DFT results

| Crystal | Space group | System | Functional | Remark | Result |
|---|---|---|---|---|---|
| SiO2 film on the Si(110) substrate | - | Si atom (bonded to 4 O at 1.59 to 1.63 Å; bonded to the added O; 4.3 Å into the amorphous SiO2 from the interface) at a Si dangling bond (backed by three O) with added OH (charge 0; 4.5 Å into the amorphous SiO2 from the interface) in a stack | PBEsol ΔSCF on HSE06 geometries | atoms' shifts narrowly missed their lab check; one small model of the interface; the frozen core made Si's shifts 12% too large in test molecules; includes this model's interface dipole | core-level Si 2p binding-energy shift (relative to the mean line inside the Si without the defect) 3.11 eV; initial-state part of the Si 2p shift (relative to the mean line inside the Si without the defect) 0.76 eV; final-state (screening) part of the Si 2p shift (relative to the mean line inside the Si without the defect) 2.35 eV |
| 4H-carborundum | P6_3mc | F–Si complex (F_i–Si_C), 4H polytype, charge +1, on the C site with 4 Si at 1.89 Å, atom: Si with 1 F at 1.64 Å and 3 Si at 2.11 to 2.16 Å, part of the defect | PBEsol ΔSCF on r²SCAN geometries | such values missed their lab check; the frozen core may make Si's shifts 10 to 20% too large | core-level Si 2p binding-energy shift (relative to the mean over Si's sites in the perfect crystal) -0.87 eV |
| Si3N4/GaN (polar faces) | - | Si atom (bonded to 3 N at 1.73 to 1.80 Å; 1.7 Å from the defect's centre; 4.5 Å into the amorphous Si3N4 from the interface at the Ga face (0001) of GaN) at an N vacancy (charge 0; spin moment 1 μB; 3.4 Å into the amorphous Si3N4 from the interface at the Ga face (0001) of GaN) in a stack | HSE06 ΔSCF | atoms' shifts narrowly missed their lab check; one small model of the interface; the mean of any spin-split line; the frozen core made Si's shifts 12% too large in test molecules | core-level Si 2p binding-energy shift (relative to the mean line inside the amorphous Si3N4 without the defect) -0.80 eV |
| Si4O5N2 film on the Si(001) substrate | - | Si atom (bonded to 3 O at 1.59 to 1.63 Å and 1 N at 1.72 Å; 3.0 Å from the defect's centre; 0.9 Å into the amorphous Si4O5N2 from the interface) at an N vacancy (charge 0; spin moment 1 μB; 3.0 Å into the amorphous Si4O5N2 from the interface) in a stack | PBEsol ΔSCF on HSE06 geometries | atoms' shifts narrowly missed their lab check; one small model of the interface; the mean of any spin-split line; atoms move off their sites; the frozen core made Si's shifts 12% too large in test molecules; includes this model's interface dipole | core-level Si 2p binding-energy shift (relative to the mean line inside the Si without the defect) 2.85 eV |